Crystal & Space group & System & Theory & Remark & Isotropic hyperfine coupling A_iso of the ⁷³Ge nucleus [MHz] & Anisotropic ⁷³Ge hyperfine coupling constant b (A∥ = a + 2b) [MHz] \\
\hline
rutile GeO2 & P42/mnm, No. 136 & N(O)–N(O) pair, charge 0, spin 1, about C2h symmetry, nucleus: Ge with 5 O at 1.88 to 1.89 Å and 1 N at 1.94 Å, 1.94 Å from the atom with the most spin, mean of 2 alike & r²SCAN on HSE06 geometries & the isotropic part lacks core polarization & 7.23 & 0.25 \\
wurtzite AlN & P63mc & Ge on Al's site next to Si on Al's site, charge -1, spin 1/2, about Cs symmetry, nucleus: Ge with 2 N at 2.03 Å, part of the defect and with the most spin & PBEsol on HSE06 geometries & this charge is never the stable one; the isotropic part lacks core polarization & 19.2 & -25.3 \\
zinc-blende Si0.5Ge0.5 & - & interstitial vanadium, an ordered alloy, charge +1, spin 2, about Td symmetry, nucleus: Ge with 4 Si at 2.40 Å, 6.21 Å from the atom with the most spin, mean of 24 alike & DFT-HSE06 & the ground state is unsure; a mean over unlike nuclei or directions; the isotropic part lacks core polarization & -0.45 & -0.04 \\
Ge & - & interstitial vanadium, at the measured lattice, charge +1, spin 2, about Td symmetry, nucleus: Ge with 4 Ge at 2.44 to 2.45 Å, 6.19 Å from the atom with the most spin, mean of 12 alike & r²SCAN on HSE06 geometries & a mean over unlike nuclei or directions; the isotropic part lacks core polarization & -1.15 & -0.03 \\